Crystal; Space group; Case; measured; Functional; Result
trigonal Ni3Si3Ti2Zr; P3m1; in the ZrTi2Pt3Si3 lattice; -; HSE06; lowest optical-branch frequency at the BZ center (negative for an imaginary mode) 98.53 1/cm
monoclinic Cd3SSe2TeZn; Cm; under uniaxial strain of +3% in the [010] direction, other dimensions fixed; -; r2SCAN; lowest optical-branch frequency at the BZ center (negative for an imaginary mode) 35.00 1/cm
orthorhombic InO4Ta; Cmmm; -; -; MACE-MPA-0 (machine-learned potential); lowest optical-branch frequency at the BZ center (negative for an imaginary mode) 53.18 1/cm
cubic CaH6IrRb; F-43m; -; -; LDA; "lowest optical-branch frequency at the BZ center (negative for an imaginary mode) 105.0 1/cm; ⟨ε∞⟩ 3.964; static refractive index n(0) averaged over directions 1.991; optical birefringence (extraordinary minus ordinary) 0.000"
6H-CSi; -; -; thermal conductivity 5 W/(cm K) (6H, 300 K), thermal conductivity 490 W/(m K) (6H, single crystal, in the basal plane, 300 K, high purity), thermal conductivity 273 W/(m K) (6H, single crystal, along c, 300 K, semi-insulating); PBEsol; "lowest optical-branch frequency at the BZ center (negative for an imaginary mode) 139.7 1/cm; direction-averaged lattice contribution to the thermal conductivity at 300 K 352.8 W/mK; basal-plane (⊥ c) lattice thermal conductivity at T = 300 K 399.5 W/mK; lattice thermal conductivity parallel to c (300 K) 259.4 W/mK; directionally averaged lattice thermal conductivity at 300 K without isotope scattering 398.1 W/mK"
eta-Ti3N2; R-3m; at 4.5 GPa; -; HSE06; lowest optical-branch frequency at the BZ center (negative for an imaginary mode) 170.2 1/cm
tetragonal As2Ga3LiTe2; P-4m2; -; -; PET-OMat-S (machine-learned potential); lowest optical-branch frequency at the BZ center (negative for an imaginary mode) 42.43 1/cm
LaAgAs; P-6m2; -; -; PBEsol; lowest optical-branch frequency at the BZ center (negative for an imaginary mode) 58.72 1/cm
rhombohedral Cd3Mg2Se3Te2; R3m; uniaxially strained by -3.6% along [0001]; -; r2SCAN; lowest optical-branch frequency at the BZ center (negative for an imaginary mode) 22.01 1/cm
SiGe9; I-4m2; -1.6% uniaxial strain along [110]; -; Tersoff (force field); lowest optical-branch frequency at the BZ center (negative for an imaginary mode) 81.12 1/cm
GeTi2SiSb2; P-4m2; -; -; PET-OMat-S (machine-learned potential); lowest optical-branch frequency at the BZ center (negative for an imaginary mode) 104.6 1/cm
A15 SnV3; Pm-3n; +1% (001) biaxial strain, out-of-plane dimension fixed; -; r2SCAN; lowest optical-branch frequency at the BZ center (negative for an imaginary mode) 89.19 1/cm
trigonal Ba2F2S; P-3m1; -; -; PET-MAD-S 1.6+D3(BJ) (machine-learned potential); "lowest optical-branch frequency at the BZ center (negative for an imaginary mode) 76.96 1/cm; direction-averaged lattice contribution to the thermal conductivity at 300 K 7.137 W/mK; basal-plane (⊥ c) lattice thermal conductivity at T = 300 K 7.234 W/mK; lattice thermal conductivity parallel to c (300 K) 6.942 W/mK; directionally averaged lattice thermal conductivity at 300 K without isotope scattering 7.163 W/mK"
rhombohedral Cd5Se8Sn3; R-3m; +1.5% (0001) biaxial strain; -; PET-OMat-S (machine-learned potential); lowest optical-branch frequency at the BZ center (negative for an imaginary mode) -36.18 1/cm
monoclinic NbPd8Pt2Ta; C2/m; uniaxially strained by +3% along [100]; -; PBEsol; lowest optical-branch frequency at the BZ center (negative for an imaginary mode) 61.75 1/cm
rhombohedral Cr2MgO6Sn; R3; in the MnCr2SnO6 lattice; -; r2SCAN; lowest optical-branch frequency at the BZ center (negative for an imaginary mode) 198.3 1/cm
Mg2STe; P3m1; +2.25% biaxial strain in the (0001) plane, other dimensions held; -; r2SCAN; lowest optical-branch frequency at the BZ center (negative for an imaginary mode) 70.57 1/cm
Sc4S3O3; C2; -; -; r2SCAN; lowest optical-branch frequency at the BZ center (negative for an imaginary mode) 43.03 1/cm
tetragonal AlGa2Ir3; P4/mmm; -; -; PET-OMAD-S (machine-learned potential); lowest optical-branch frequency at the BZ center (negative for an imaginary mode) 72.32 1/cm
B1 AlN; -; -3.6% (001) biaxial strain, out-of-plane dimension fixed; "unstrained AlN (P63mc): electronic permittivity 4.6; unstrained AlN (wurtzite, P63mc): refractive index 2.15 (300 K, infrared)"; r2SCAN+D3(BJ)-ATM; "lowest optical-branch frequency at the BZ center (negative for an imaginary mode) 450.0 1/cm; ⟨ε∞⟩ 4.562; static refractive index n(0) averaged over directions 2.136; optical birefringence (extraordinary minus ordinary) 0.037"
GaAl3P2Bi2; R3m; +1.5% biaxial strain in the (0001) plane, other dimensions held; -; MACE-MPA-0 (machine-learned potential); lowest optical-branch frequency at the BZ center (negative for an imaginary mode) 35.00 1/cm
VTiCN; R3m; -; -; GFN1-xTB (tight binding); lowest optical-branch frequency at the BZ center (negative for an imaginary mode) 185.8 1/cm
hexagonal Al2AuNiTi2; P-6m2; -; -; PBEsol; "lowest optical-branch frequency at the BZ center (negative for an imaginary mode) 77.85 1/cm; ab-plane electron-phonon resistivity at 300 K 115.4 micro-ohm cm; c-axis resistivity due to electron-phonon scattering at 300 K 22.20 micro-ohm cm; dimensionless electron–phonon coupling λel-ph 0.665; electron MFP at 300 K 2.138 nm"
rhombohedral CdHg3S3Se; R3m; -; -; PET-OMAD-S (machine-learned potential); "lowest optical-branch frequency at the BZ center (negative for an imaginary mode) 18.94 1/cm; direction-averaged lattice contribution to the thermal conductivity at 300 K 0.580 W/mK; basal-plane (⊥ c) lattice thermal conductivity at T = 300 K 0.714 W/mK; lattice thermal conductivity parallel to c (300 K) 0.311 W/mK; directionally averaged lattice thermal conductivity at 300 K without isotope scattering 0.583 W/mK"